DFT results

* GdRb3Si2O7 (space group P63/mmc): r²SCAN minimum Si–O interatomic distance 1.63 angstrom, minimum Gd–O interatomic distance 2.31 angstrom, minimum Rb–O interatomic distance 2.87 angstrom
* AgMgLa (space group P-62m): r²SCAN minimum Mg–Ag interatomic distance 2.86 angstrom, minimum La–Ag interatomic distance 3.22 angstrom
* SnScLa (space group I4/mmm): r²SCAN minimum Sc–Sn interatomic distance 3.08 angstrom, minimum La–Sn interatomic distance 3.37 angstrom
* PtIrRh2 (space group R-3m): r²SCAN minimum Rh–Ir interatomic distance 2.67 angstrom, minimum Pt–Pt interatomic distance 2.72 angstrom